Within HSE06, the Ga₅Mg (110) surface in C2/m (7.3 Å film) (remark: doubtful: it includes the strain energy of another functional's geometry) is found to have a surface energy σ of 0.46 J/m2.
A (100)-oriented surface of okayamalite (B₂Ca₂O₇Si) (7.1 Å film) was studied in r2SCAN+D4, where its surface energy σ equals 1.05 J/m2.
the Co₄Hf₅Pd (101) surface in P4/mmm (9.2 Å film) was studied in LDA (remark: doubtful: it includes the strain energy of another functional's geometry), where its surface energy σ equals 2.54 J/m2.
the perovskite IrO₃Sr (100) surface (11.2 Å film) was studied in PET-OMat-S (machine-learned potential) (remark: doubtful: the cells may differ in a second way, such as a distortion that only some of them made, so their differences needn't come from the stated change), where its surface energy σ equals 0.92 J/m2.
the half-Heusler GaLiSi (110) surface (10.3 Å film) was studied in LDA, where its surface energy σ equals 1.20 J/m2.
the InPt₄ (001) surface in Imma (20.8 Å film) was studied in r2SCAN, where its surface energy σ equals 1.72 J/m2.
Within r2SCAN+rVV10, the (110) surface of InCu3O2 in Cmce (11.4 Å film) is found to have a surface energy σ of 0.71 J/m2.
the InO₃Rh perovskite (001) surface (5.3 Å film) was studied in r2SCAN, where its surface energy σ equals 1.75 J/m2.
the Al₂NiPd₆ (001) surface in Fmmm (12.0 Å film) was studied in SOGGA (remark: doubtful: it includes the strain energy of another functional's geometry), where its surface energy σ equals 1.89 J/m2.
The (11-20) surface of Cd2Zn2S3Te in R3m (8.1 Å film) was studied in GAM (remark: doubtful: it includes the strain energy of another functional's geometry), where its surface energy σ equals 0.09 J/m2.
the Ca₄InPd (110) surface in C2/c (14.5 Å film) was studied in r2SCAN+rVV10 (remark: doubtful: it includes the strain energy of another functional's geometry), where its surface energy σ equals 0.73 J/m2.
the Ca₂FeN₂ (001) surface in C2/m (11.2 Å film) was studied in r2SCAN (remark: not the ground state), where its surface energy σ equals 1.21 J/m2.
The (001) surface of TiV in P4/nmm (6.4 Å film) was studied in PBEsol, where its surface energy σ equals 1.55 J/m2.
Within PET-OMAD-S (machine-learned potential), the BiLiSn₃Te₅ (112̄0) surface in R3m (8.8 Å film) is found to have a surface energy σ of 0.31 J/m2.
Within HSE06, the AlAu (010) surface in Pnma (3.5 Å film) (remark: doubtful: it includes the strain energy of another functional's geometry) is found to have a surface energy σ of 1.13 J/m2.
the MgRu₂Ta (110) surface in Fm3̄m (4.4 Å film) was studied in LDA (remark: doubtful: it includes the strain energy of another functional's geometry), where its surface energy σ equals 2.45 J/m2.
The (001) surface of Sc5PS4 in Immm (9.1 Å film) was studied in MACE-MPA-0 (machine-learned potential), where its surface energy σ equals 0.96 J/m2.
Within HSE06, the AuMgSr₂ (110) surface in P4/mmm (8.1 Å film) (remark: doubtful: it includes the strain energy of another functional's geometry) is found to have a surface energy σ of 0.48 J/m2.
Within optB88-vdW, the (11-20) surface of TaNb3C2N2 in P-6m2 (6.0 Å film) (remark: doubtful: it includes the strain energy of another functional's geometry) is found to have a surface energy σ of 3.15 J/m2.
the CoNi₄ (110) surface in I4/m (7.8 Å film) was studied in r2SCAN+rVV10 (remark: doubtful: it includes the strain energy of another functional's geometry), where its surface energy σ equals 3.04 J/m2.
the AgAu₂Zn (110) surface in P4/mmm (8.3 Å film) was studied in WC (remark: doubtful: it includes the strain energy of another functional's geometry), where its surface energy σ equals 1.36 J/m2.
Within PBEsol, the NiScSn (110) surface in F4̄3m (8.6 Å film) is found to have a surface energy σ of 1.42 J/m2.
The (11-20) surface of TiCoSi4 in R-3m (9.0 Å film) was studied in LDA (remark: doubtful: it includes the strain energy of another functional's geometry), where its surface energy σ equals 1.99 J/m2.
Within HSE12, the (10-11) surface of MgNi4P2 in R-3m (9.7 Å film) (remark: doubtful: it includes the strain energy of another functional's geometry) is found to have a surface energy σ of 1.38 J/m2.